Calculated properties

formula & case & theory & remark & quadrupole coupling C_Q of ⁷¹Ga [MHz] \\
\hline
a-Ga-Zn-O (cation ratio Ga:Zn = 5:1) & Ga atom (bonded to 5 O at 1.87 to 2.01 Å), melt-quench model no. 6, without defects & r²SCAN with semicore states & such values missed their lab check; a learned potential made the glass; the sign means little, as η is near 1 & 9.2 \\